DFT results

Crystal	Space group	lab value	Theory	Remark	Formation energy per atom [eV atom⁻¹]
CsCl-type AuY	-	-	B3LYP	-	-0.99
Cu6La4MnS10	P-1	-	SCAN	-	-1.42
As2Mn2Zn	P-3m1	-	r2SCAN+D3	D3 may have made this false	-0.33
F2S3SnSr2	Pnma	-	HSEsol	-	-2.34
thorium monosilicide (ThSi)	Pnma	formation enthalpy = -30.6 kcal/mol (298 K)	PBE	-	-0.69
scheelite-type hafnium germanate	-	-	revTPSS	-	-2.63
Heusler CuRh2Sn	-	-	vdW-DF-cx	-	-0.35
sodium metaborate (NaBO2)	R-3c	formation enthalpy = -1958.1 kJ/mol for Na2B2O4, or -2.5368 eV/atom (298 K)	r2SCANh	-	-2.45
ZnSc2S4	Fd-3m	-	BEEF-vdW	-	-1.64
c-hafnium(IV) nitride	-	-	HSE06, corrected for spin-orbit coupling	-	-1.65
FeGe3K2Se8	P21	-	rev-vdW-DF2	-	-0.50
Cd2EuP2	P-3m1	-	B3LYP	-	-0.73